With PBE0@PBE, we obtain for a (0001) slab of β-Si3N4 (7.3 Å thick film) an ionization energy of 7.06 eV.

Calculations on hexagonal V3S4 (space group P63/m, No. 176) with PW91 yield a density of states within about 0.4 eV of the Fermi level of 0.575 states/eV per atom.

With PBE, we obtain for a (10-10) slab of w-AlN (5.4 Å thick film) a surface energy of 1.97 J/m².

Calculations on a neutral V_Zr center in orthorhombic ZrTiN (space group Pmn21, No. 31) (24-atom supercell, elemental reference states) with LDA yield a formation energy of 3.89 eV.

Calculations on a neutral Vac_Ga center in tetragonal Mg2GaVP4 (space group I-4, No. 82) (32-atom supercell, elemental reference states) with r²SCAN+D3(BJ)-ATM (remark: doubtful: it includes the strain energy of another functional's geometry) yield a formation energy of 3.20 eV.

With rev-vdW-DF2, we obtain for a neutral Te vacancy in 2H-MoTe2 (space group P63/mmc) (24-atom cell) a mean outward shift of the defect site's first shell of neighbours of -0.080 Å and a largest shift of a host atom of 0.099 Å.

Calculations on a Pb_Sn center in vacancy-ordered double perovskite Rb2SnBr6 (space group Fm-3m, No. 225) (1 out of 4) with PBE yield a theoretical widest gap near the Fermi level of 2.149 eV and a theoretical gap between filled and empty levels of 0.784 eV.

With SevenNet-l3i5 (machine-learned potential), we obtain for a Hf_Nb center in orthorhombic NbPt2Si3 (space group Pmc21, No. 26) (1 out of 4) a substitution energy of -0.37 eV.

Calculations on a (110) slab of tetragonal Ta2WRu (space group P4/mmm, No. 123) (4.5 Å thick film) with PBEsol yield a density of states within about 0.2 eV of the Fermi level of 1.057 states/eV per atom.

With PBEsol, we obtain for a neutral O interstitial in GeSi4C (space group P3m1) (24-atom cell) a density of states within about 0.4 eV of the Fermi level of 0.109 states/eV per atom.

Calculations on a 2D slab of trigonal CuSbPCl (space group P3m1, No. 156) (3-layer) with PBEsol+D3 (remark: doubtful) yield a work function of 6.33 eV.

With PBEsol, we obtain for a neutral Zn-on-Sb antisite (site 3 of 4) in Fe2ZnHgSb4 (space group P-3m1) (48-atom cell) a mean outward shift of the defect site's first shell of neighbours of -0.079 Å and a largest shift of a host atom of 0.178 Å.

With SevenNet-l3i5+D3(BJ) (machine-learned potential), we obtain for Zr2GeSiO8 (space group I-4) a volume of 10.3 Å³ per atom.

Calculations on a 2D slab of SnGeSe3S with PBE+D3(BJ) (remark: doubtful: it includes the strain energy of another functional's geometry) yield an energy of mixing from SnGeSe4 and SnGeS4 as such sheets of -0.154 meV/atom.

Calculations on a (010) slab of orthorhombic RbAlO2 (space group Pna21, No. 33) (11.9 Å thick film) with r2SCAN yield an electron affinity of 1.36 eV.

Calculations on Hf2InC MAX phase (space group P63/mmc, No. 194) with PBEsol yield a density of states within about 0.4 eV of the Fermi level of 0.278 states/eV per atom.

Calculations on a N_O center (next to 1 W) in tetragonal WMoO6 (space group P4mm, No. 99) (dopant: N, 16.7%) with LAK yield a net spin moment of the cell of 1 μB and a largest spin moment on one atom of 0.498 μB.

Calculations on hexagonal Mg3ZnIn2 (space group P-62m, No. 189) with RPBE (remark: doubtful) yield a density of states within about 0.4 eV of the Fermi level of 0.416 states/eV per atom.

Calculations on monoclinic Ta2WNbMo2C3N3 (space group Cm, No. 8) with PBEsol yield a theoretical band gap of 0.00 eV.

With PBEsol, we obtain for a B_Sn center in zinc-blende SnGe (1 out of 16) (remark: doubtful) a density of states within about 0.4 eV of the Fermi level of 0.121 states/eV per atom.

With PBE, we obtain for a (010) slab of orthorhombic TiMoCu2 (space group Pmn21, No. 31) (9.6 Å thick film) a work function of 4.15 eV.

Calculations on a (111) slab of cubic Ca2OsH6 (space group Fm-3m, No. 225) (16.5 Å thick film) with PBEsol yield an ionization energy of 3.90 eV.

With PBE, we obtain for a sheet of HfZrS2TeSe an ionization energy of 5.26 eV.

Calculations on a 2D slab of α-SnO (space group P4/nmm, No. 129) (2-layer) with PBEsol yield an ionization energy of 4.59 eV. When SnO (P4/nmm) is measured, the ionisation energy is 4.65 eV (film, p-type, measured in air, photoelectron spectroscopy in air).

Calculations on a (110) slab of cubic GaP (5.8 Å thick film) with LDA yield an electron affinity of 5.26 eV. When it is measured, the electron affinity is 3.45 eV (single crystal, (110) face, cleaved surface, approximate preliminary value, photoemission).

Calculations on a (10-10) slab of trigonal Sc2AlN3 (space group P-3m1, No. 164) (10.7 Å thick film) with PET-OMat-S (machine-learned potential) yield a surface energy of 2.76 J/m².

With LDA, we obtain for a (010) slab of orthorhombic InGaN2 (space group Pmc21, No. 26) (11.8 Å thick film) an ionization energy of 5.46 eV.

With PET-OMAD-S (machine-learned potential), we obtain for a Nb_Ta center in monoclinic Ta2O2F3 (space group C2/c, No. 15) (1 out of 8) a substitution energy of -0.25 eV.

With PBEsol, we obtain for a (010) slab of orthorhombic Cd3SeTe2 (space group Imm2, No. 44) (20.6 Å thick film) an ionization energy of 5.33 eV.

With PBE, we obtain for a (110)-oriented slab of Mg2Pb (with a thickness of about 10 Å) (remark: doubtful) a work function of 3.61 eV.

With PBEsol+D3, we obtain for Na3Cl2Br (space group P-6m2) a lowest optical phonon at the zone centre (negative if imaginary) of 70.61 cm⁻¹.

With LDA (VWN), we obtain for cubic Sr3Li (space group Fm-3m, No. 225) (remark: doubtful: it includes the strain energy of another functional's geometry) an energy of mixing from Sr and Li in the Im-3m structure of 103.0 meV/atom.